Task: estimate the MACE-MPA-0 (machine-learned potential) result for Hf6Nb6SnSi3 [R-3].
Answer: bulk modulus K 152 GPa

Task: estimate the PET-MAD-S 1.6 (machine-learned potential) result for La8Si7Ge [Cm].
Answer: bulk modulus K 59 GPa

Task: estimate the PET-OMAD-S (machine-learned potential) result for Hf4AlGaS [P-1].
Answer: bulk modulus K 120 GPa

Q: What does MACE-MPA-0 (machine-learned potential) give for Ag8As [I4/mmm]?
A: The bulk modulus K is 82 GPa.

Task: estimate the PBEsol result for NbPd [C2/m].
Answer: bulk modulus K 202 GPa

Q: What does r2SCAN give for Cu2ZnHfS4 [P-42m]?
A: The bulk modulus K is 80 GPa.

Task: estimate the PET-OMAD-S (machine-learned potential) result for MgN6 [Fddd] (remark: doubtful: it relaxed to a cell whose proportions differ from the given one's by over 8%).
Answer: bulk modulus K 9 GPa

Q: What does BLYP give for CaYSn2 [P4/mmm]?
A: The bulk modulus K is 42 GPa.

Q: What does PET-MAD-S 1.6 (machine-learned potential) give for TaRu6Ga5 [Cmmm]?
A: The bulk modulus K is 189 GPa.

Q: What does r2SCAN give for ZnPbSe2 [P4/mmm]?
A: The bulk modulus K is 57 GPa.

Task: estimate the PET-OMat-S (machine-learned potential) result for Ti3Nb2Ru5 [P4/mmm].
Answer: bulk modulus K 215 GPa

Task: estimate the PBEsol result for Sc3Ni8In [P3m1].
Answer: bulk modulus K 161 GPa

Q: What does r2SCAN give for FeCo3Ni8 [P-31m]?
A: The bulk modulus K is 219 GPa.

Task: estimate the MACE-MPA-0 (machine-learned potential) result for AlGeO3 [P-31m].
Answer: bulk modulus K 142 GPa

Task: estimate the SevenNet-0 (machine-learned potential) result for HfNb2Ir9 [P-3m1].
Answer: bulk modulus K 295 GPa

Task: estimate the MACE-MPA-0 (machine-learned potential) result for Co6BSn2 [Fm-3m].
Answer: bulk modulus K 175 GPa